First-principles data

DFT (PBEsol) run on CaCo₄Sn₆, (001)-oriented slab, about 9 Å thick (on the ordered crystal's own axes), with Ge for the outermost Sn finished: ionization energy = 4.8 eV
DFT (PBEsol) run on KBaVF₆ (P3m1, no. 156), neutral Cu at an interstitial site, 27-atom cell finished: net spin moment of the cell = 7 μB, largest spin moment on one atom = 1.888 μB
HSE06 hybrid DFT run on ordered AlP₀.₄Sb₀.₆ (112̄0) (R3m, no. 160), 4.2 Å film finished: electron affinity = 3.5 eV
DFT (PBEsol) run on TaIrO₄ (100) (C2/m, no. 12), 5.9 Å film finished: surface energy = 1.0 J/m2
HSE06 hybrid DFT run on sodium trifluorocuprate (100) (Pnma, no. 62), 11.1 Å film finished: calculated band gap = 4.2 eV
HISS run on PdTeO₃ (P2₁/m, no. 11), N substituting for O (3-fold site), 1 in 18 finished: calculated widest gap near the Fermi level = 2.445 eV, calculated gap between filled and empty levels = 2.445 eV, net spin moment of the cell = 1 μB, largest spin moment on one atom = 0.616 μB
HSE06 hybrid DFT run on MoGe₂O₆ (001) (C2/c, no. 15), 10.6 Å film (remark: doubtful: it includes the strain energy of another functional's geometry) finished: surface energy = 0.7 J/m2
vdW-DF3-opt1 run on Mo₂Ru₃Ni (112̄0) (P3m1, no. 156), 8.1 Å film finished: density of states within about 0.2 eV of the Fermi level = 1.197 states/eV per atom
HSE06 hybrid DFT run on Hf₃Ta₃NbC₇ (P1, no. 1), neutral Nb-on-Hf antisite (site 1 of 3), 28-atom cell finished: density of states within about 0.4 eV of the Fermi level = 0.237 states/eV per atom
TASK run on Ba₂Se₃ (010) (P1̄, no. 2), 9.8 Å film finished: calculated smallest direct gap = 2.789 eV
DFT (PBEsol) run on W3MoS4Se2Te2 (P3m1), As substituting for S (site 4 of 4), 1 in 16 (remark: doubtful: it includes the strain energy of another functional's geometry) finished: substitution energy = 1.7 eV
r2SCAN+D3(BJ)-ATM run on Hg₅ZnS₆ (P3m1, no. 156), neutral native Hg interstitial, 36-atom cell, from the pure elements finished: defect formation energy = 1.4 eV